When Mo(CO)6 adsorbed on a full inhibitor layer of (dimethylamino)trimethylsilane (bound by SiMe3(NMe2) → SiC5H14N* + ½ H2; 2.0 per nm²) on clean W(110) surface (slab cell with a surface area of 1.48 nm²) is calculated with rev-vdW-DF2//r2SCAN+rVV10 (remark: not checked against measurements; it binds more strongly between the inhibitors), the molecular adsorption energy, E(surface + molecule) − E(surface) − E(molecule) is -0.37 eV. We ran ωB97M-V//r2SCAN+rVV10 on tetrakis(dimethylamido)hafnium adsorbed on a full inhibitor layer of 1,3-dimethylimidazol-2-ylidene (bound by IMe + H* → C5H9N2*; 0.7 per nm²) on a-SiO2 with a surface OH coverage of 4.1 per nm² (slab cell with a surface area of 1.45 nm²) (remark: not checked against measurements; includes a rearrangement of the surface; one patch of a glass that a learned potential made; the slab has a lower form) and found that its molecular adsorption energy, E(surface + molecule) − E(surface) − E(molecule) is -1.47 eV.